Computed values

According to DFT (r2SCAN), the (11-20) surface plane of indium gallium telluride InGaTe<sub>2</sub> (R-3m, rhombohedral) (film thickness 4.2 Å) (remark: doubtful: it includes the strain energy of another functional's geometry) has a surface energy σ of 0.08 J m⁻².

According to BLYP, the (11-20) surface plane of titanium sulfide TiS (P-6m2, hexagonal) (film thickness 6.5 Å) (remark: doubtful: it includes the strain energy of another functional's geometry) has a surface energy σ of 1.15 J m⁻².

At the PET-OMAD-S (machine-learned potential) level, the (10-10) surface plane of zirconium nitride ZrN (P6<sub>3</sub>/mmc, hexagonal) (film thickness 11.0 Å) shows a surface energy σ of 2.14 J m⁻².

According to DFT (PBEsol), the (11-20) surface plane of TaSiC<sub>2</sub> (R3m, rhombohedral) (film thickness 8.0 Å) has a surface energy σ of 2.09 J m⁻².

According to WC, the (1 0 0) surface plane of PtPdGeSi (Pmn2<sub>1</sub>, orthorhombic) (film thickness 7.2 Å) has a surface energy σ of 1.60 J m⁻².

According to DFT (LDA), the (11-20) surface plane of Hg<sub>2</sub>SSe (P3m1, trigonal) (film thickness 4.3 Å) (remark: doubtful: it includes the strain energy of another functional's geometry) has a surface energy σ of 0.23 J m⁻².

At the SevenNet-0 (machine-learned potential) level, the (11-20) surface plane of zirconium niobium carbide ZrNbC<sub>2</sub> (R-3m, rhombohedral) (film thickness 9.6 Å) shows a surface energy σ of 2.83 J m⁻².

At the r2SCAN+D4 level, the (0 1 0) surface plane of Sr<sub>2</sub>CN<sub>2</sub>Cl<sub>2</sub> (C2/m, monoclinic) (film thickness 8.5 Å) (remark: doubtful: it includes the strain energy of another functional's geometry) shows a surface energy σ of 0.53 J m⁻².

According to DFT (PBEsol), the (1 1 0) surface plane of rock-salt LiH (film thickness 5.6 Å) has a surface energy σ of 0.78 J m⁻².

According to PET-OMAD-S (machine-learned potential), the (11-20) surface plane of gold indium telluride AuInTe<sub>2</sub> (R3m, rhombohedral) (film thickness 6.9 Å) has a surface energy σ of 0.21 J m⁻².

At the DFT (PBEsol) level, the (001) surface of TiGeSi (C2/c) (10.9 Å film) (remark: doubtful: it includes the strain energy of another functional's geometry) shows a surface energy σ of 1.95 J m⁻².

At the SCAN level, the Al2 Ga1 In1 P4 (11-20) surface (#156) (t_film = 5.9 Å) (remark: doubtful: it includes the strain energy of another functional's geometry) shows a surface energy σ of 0.86 J m⁻².

At the SevenNet-0+D3(BJ) (machine-learned potential) level, the (100) surface of Mg6SiGe2 (Immm) (4.5 Å film) shows a surface energy σ of 0.97 J m⁻².

According to DFT (PBEsol), the (0 1 0) surface plane of cobalt nickel boride CoNiB<sub>2</sub> (Amm2, orthorhombic) (film thickness 5.7 Å) has a surface energy σ of 3.16 J m⁻².

Experiment gives Ge (Fd-3m) a surface energy of 1.06 J/m² ({111} implied). At the vdW-DF2 level, the (10-10) surface plane of Ge (P6<sub>3</sub>/mmc, hexagonal) (film thickness 10.3 Å) (remark: doubtful: it includes the strain energy of another functional's geometry) shows a surface energy σ of 0.02 J m⁻².

At the PET-OMAD-S (machine-learned potential) level, the (11-20) surface of Zn4S3Se (P3m1) (5.7 Å film) shows a surface energy σ of 0.44 J m⁻².

According to DFT (r2SCAN), the (0 1 0) surface plane of tantalum oxide Ta<sub>2</sub>O<sub>5</sub> (Cmmm, orthorhombic) (film thickness 13.0 Å) (remark: doubtful: it includes the strain energy of another functional's geometry) has a surface energy σ of 0.79 J m⁻².

At the PET-OMat-S (machine-learned potential) level, the (110) surface of LiCuO (I4/mmm) (12.0 Å film) shows a surface energy σ of 0.37 J m⁻².

According to DFT (PBEsol), the (1 1 0) surface plane of yttrium scandium indium nitride YScInN<sub>3</sub> (I4mm, tetragonal) (film thickness 4.7 Å) has a surface energy σ of 0.99 J m⁻².

According to DFT (PBE), the (1 1 0) surface plane of FePtNi<sub>2</sub> intermetallic (Pmmm, orthorhombic) (film thickness 8.3 Å) (remark: doubtful: it includes the strain energy of another functional's geometry) has a surface energy σ of 1.64 J m⁻².

According to SevenNet-0 (machine-learned potential), the (001) surface of GdN (Fm-3m) (4.9 Å film) has a surface energy σ of 0.74 J m⁻².

At the SevenNet-0 (machine-learned potential) level, the (0 0 1) surface plane of tungsten molybdenum silicide WMo<sub>2</sub>Si<sub>6</sub> (C222, orthorhombic) (film thickness 6.6 Å) shows a surface energy σ of 1.11 J m⁻².

According to PET-MAD-S 1.6 (machine-learned potential), the (11-20) surface plane of HfZrCN (P3m1, trigonal) (film thickness 8.0 Å) has a surface energy σ of 2.99 J m⁻².

At the DFT (PBE) level, the (11-20) surface of CaGe2 (P-3m1) (18.3 Å film) shows a surface energy σ of 0.63 J m⁻².